First-principles data

| Compound | Space group | Case | Theory | Remark | Result |
|---|---|---|---|---|---|
| AuCu2InS4 | I-42m | - | r²SCAN | doubtful: the average over energy may be far from the value at the Fermi level itself, and can even change the other way | electronic DOS in a window of about ±0.4 eV centered on the Fermi energy 0.576 states/eV per atom |
| La2Pd4Ga3Al | C222 | Pt substituting for Pd (site 1 of 3), 1 in 12 | optB88-vdW | doubtful: it includes the strain energy of another functional's geometry | substitutional energy -0.30 eV |
| Ru2GeSi | P21 | (001) slab, 4.8 Å thick layer | GGA-PBEsol | - | E_vac − EF 4.76 eV |
| Sr2H3NO6 | P-62m | silicon incorporated on the nitrogen sublattice, doped with 16.7% silicon | r²SCAN | - | calculated largest spacing between adjacent energy levels near the Fermi level 3.425 eV; calculated energy gap between occupied and unoccupied states 0.000 eV |
| Zn5Se2Te3 | Imm2 | - | SevenNet-l3i5 (machine-learned potential) | without LO-TO splitting | highest-frequency Γ mode without LO–TO splitting 196 1/cm |
| Sc4As3Te | P63/mmc | Pb substituting for As (site 1 of 2), 1 in 18 | HSE | - | substitutional energy 2.79 eV |
| GaNbO4 | Pnc2 | (110) slab, 8.5 Å thick layer | DFT-LDA | - | electron affinity 5.37 eV |
| Y6BiSe5 | C2/m | (010) surface, 18.4 Å film | r²SCAN | - | calculated bandgap 0.00 eV |
| In3Bi2SbS6 | Cm | - | optB86b-vdW | doubtful: it includes the strain energy of another functional's geometry | mixing enthalpy with respect to R3m InBiS2 and R3m InSbS2 2.882 meV per atom |
| In2AlAsSb2 | P3m1 | - | r²SCAN | - | a-axis lattice constant 4.437 Å; c-axis length 21.78 Å |
| Nb3Ru5B2 | P4/mbm | neutral interstitial oxygen atom, 40-atom supercell, referenced to the pure elements | MACE-MPA-0 (machine-learned potential) | - | energy of formation -0.91 eV |
| Ta2NbMo5 | I4/mmm | (100) slab, 11.2 Å thick layer | HSE12s | doubtful: it includes the strain energy of another functional's geometry | specific surface energy 3.15 J m-2 |